Simulation summary

rev-vdW-DF2 predicts that Ti2SeS2Te (P3m1) (remark: doubtful: it includes the strain energy of another functional's geometry) has an enthalpy of mixing ΔH_mix from the P3m1 end members Ti2Se3Te and Ti2S3Te of -12.32 meV atom⁻¹.